DFT results

- PaAs2 (P4/nmm): r²SCAN+rVV10 computed band gap 0.00 eV
- thallium niobium oxide TlNbO4 (C2/c): hybrid DFT (HSE06) computed band gap 3.12 eV